DFT results

r2SCAN gives V5Ge3B (space group P63/mcm, no. 193) a net moment of 0.00 μB per atom.
r2SCAN gives CdInAsS (space group R3m, no. 160) a net moment of 0.00 μB per atom.